Calculated properties

| compound | symmetry | theory | result |
|---|---|---|---|
| MgZn3W4O16 | P2 | r²SCAN | elastic constant (C44) 58.8 GPa; elastic constant (C55) 75.3 GPa; elastic constant (C66) 40.8 GPa; elastic constant (C15) -14.1 GPa; elastic constant (C25) -1.8 GPa; elastic constant (C35) -14.1 GPa |
| Cu1 In1 Se4 Sn1 | I4̄ | r2SCAN+rVV10 and r2SCAN | elastic constant (C16) 1.1 GPa |
| Ga3AsS3 | Cm | r²SCAN | elastic constant (C44) 33.5 GPa; elastic constant (C55) 20.4 GPa; elastic constant (C66) 18.7 GPa; elastic constant (C15) -2.5 GPa; elastic constant (C25) 2.6 GPa; elastic constant (C35) -13.3 GPa |
| La1 O6 Pd1 Sb1 | P312 | r²SCAN | elastic constant (C11) 249 GPa; elastic constant (C12) 132 GPa; elastic constant (C13) 105 GPa; elastic constant (C33) 176 GPa; elastic constant (C44) 59.5 GPa; elastic constant (C15) -19.6 GPa |
| ordered Bi₂Te₂.₅S₀.₅ | Cm | r2SCAN+rVV10 and r2SCAN | elastic constant (C44) 28.0 GPa; elastic constant (C55) 21.2 GPa; elastic constant (C66) 17.3 GPa; elastic constant (C15) -2.8 GPa; elastic constant (C25) 9.7 GPa; elastic constant (C35) -10.5 GPa |
| Be1 Cu2 Sn1 Te4 | I4̄ | r2SCAN+rVV10 and r2SCAN | elastic constant (C16) 0.4 GPa |
| barium calcium borate fluoride (BaCa(BO₃)F) | Cm | r²SCAN | elastic constant (C11) 124 GPa; elastic constant (C12) 55.0 GPa; elastic constant (C13) 49.4 GPa; elastic constant (C22) 155 GPa; elastic constant (C23) 45.6 GPa; elastic constant (C33) 128 GPa |
| Ca1 Cr1 La1 O6 Ti1 | Pc | r2SCAN+U and HSE06 | elastic constant (C46) 2.2 GPa |
| Mn1 O5 Sr2 Ti1 | Ima2 | r2SCAN+U and HSE06 | elastic constant (C44) 64.8 GPa; elastic constant (C55) 63.1 GPa; elastic constant (C66) 67.6 GPa |
| phosphoryl nitride (PON) | I2₁2₁2₁ | r²SCAN | elastic constant (C44) 62.2 GPa; elastic constant (C55) 71.0 GPa; elastic constant (C66) 52.8 GPa |
| ramanite-(Rb) (RbB₅O₆(OH)₄·2H₂O) | - | r2SCAN+rVV10 and r2SCAN | elastic constant (C11) 83.0 GPa; elastic constant (C12) 7.2 GPa; elastic constant (C13) 10.2 GPa; elastic constant (C22) 42.7 GPa; elastic constant (C23) 29.8 GPa; elastic constant (C33) 33.4 GPa |
| zinc telluride (ZnTe) | P6₄22 | r2SCAN+rVV10 and r2SCAN | elastic constant (C11) 94.8 GPa; elastic constant (C12) 32.3 GPa; elastic constant (C13) 40.6 GPa; elastic constant (C33) 101 GPa; elastic constant (C44) 33.4 GPa |
| Ag3 Se4 Ta1 | P4̄3m | r2SCAN+rVV10 and r2SCAN | elastic constant (C11) 48.7 GPa; elastic constant (C12) 11.1 GPa; elastic constant (C44) 5.7 GPa |
| C5H4MnN2O5 | P21 | r2SCAN+rVV10 and HSE06 | elastic constant (C11) 98.5 GPa; elastic constant (C12) 19.8 GPa; elastic constant (C13) 28.6 GPa; elastic constant (C22) 27.0 GPa; elastic constant (C23) 36.8 GPa; elastic constant (C33) 56.8 GPa |
| ZnBeSe2 | I-42d | r²SCAN | elastic constant (C11) 111 GPa; elastic constant (C12) 54.1 GPa; elastic constant (C13) 53.6 GPa; elastic constant (C33) 106 GPa; elastic constant (C44) 53.8 GPa; elastic constant (C66) 54.3 GPa |
| Al2 S5 Zn2 | P2₁ | r²SCAN | elastic constant (C44) 25.1 GPa; elastic constant (C55) 27.6 GPa; elastic constant (C66) 24.8 GPa; elastic constant (C15) 0.1 GPa; elastic constant (C25) 0.1 GPa; elastic constant (C35) 0.0 GPa |
| CuZnGaSe3 | Cm | r²SCAN | elastic constant (C44) 37.2 GPa; elastic constant (C55) 32.2 GPa; elastic constant (C66) 23.3 GPa; elastic constant (C15) -3.0 GPa; elastic constant (C25) -9.0 GPa; elastic constant (C35) 13.6 GPa |
| wurtzite BP | P63mc | r²SCAN | elastic constant (C11) 427 GPa; elastic constant (C12) 57.5 GPa; elastic constant (C13) 20.3 GPa; elastic constant (C33) 478 GPa; elastic constant (C44) 144 GPa |
| Ge1 N2 O1 Si1 | Cm | r²SCAN | elastic constant (C44) 48.9 GPa; elastic constant (C55) 121 GPa; elastic constant (C66) 63.5 GPa; elastic constant (C15) -1.8 GPa; elastic constant (C25) 2.2 GPa; elastic constant (C35) 0.9 GPa |
| Ag1 Au1 F6 | P312 | r²SCAN | elastic constant (C11) 43.9 GPa; elastic constant (C12) 27.0 GPa; elastic constant (C13) 39.7 GPa; elastic constant (C33) 73.0 GPa; elastic constant (C44) 24.6 GPa; elastic constant (C15) 7.7 GPa |
| ZnInGaSe2S2 | C2 | r²SCAN | elastic constant (C11) 80.8 GPa; elastic constant (C12) 34.3 GPa; elastic constant (C13) 13.0 GPa; elastic constant (C22) 61.4 GPa; elastic constant (C23) 34.5 GPa; elastic constant (C33) 71.8 GPa |
| BaNdGaO4 | P212121 | r²SCAN | elastic constant (C11) 218 GPa; elastic constant (C12) 47.3 GPa; elastic constant (C13) 77.6 GPa; elastic constant (C22) 158 GPa; elastic constant (C23) 85.9 GPa; elastic constant (C33) 220 GPa |
| Ba5 Mo2 O10 | Cc | r2SCAN+U and PBEsol+U | elastic constant (C11) 109 GPa; elastic constant (C12) 50.1 GPa; elastic constant (C13) 56.9 GPa; elastic constant (C22) 106 GPa; elastic constant (C23) 63.3 GPa; elastic constant (C33) 166 GPa |
| P2Se2O9 | Cc | r²SCAN | elastic constant (C46) 5.0 GPa |